First-principles data

Q: What does HSE06 give for the $\mathrm{Li_{Al}}$–$\mathrm{Be_{Al}}$ center in wurtzite aluminium nitride (charge -1, spin 1, about C1 symmetry, nucleus: Al with 4 N at 1.87 to 1.91 Å, 4.58 Å from the atom with the most spin)?
A: The aluminum-27 nuclear quadrupole coupling eQV_zz/h is 5.39 MHz, the EFG asymmetry parameter η is 0.44, the spin density integrated over the atom's Voronoi cell is -0.003 electrons, the l = 0 projected spin population in the atom's PAW sphere is -0.003 electrons, the PAW-sphere p spin population of the atom is -0.005 electrons and the atomic d spin population ρ$_{d}$ (PAW sphere) is 0.003 electrons.

Task: estimate the DD-PBE0 on HSE06 geometries result for N on O's site next to Zn on Al's site in alpha-Al2O3 (R-3c) (charge -1, spin 1/2, about C1 symmetry, nucleus: Al with 1 N at 1.86 Å and 5 O at 1.86 to 2.01 Å, 1.86 Å from the atom with the most spin).
Answer: aluminum-27 nuclear quadrupole coupling eQV_zz/h -9.22 MHz and spin density integrated over the atom's Voronoi cell 0.000 electrons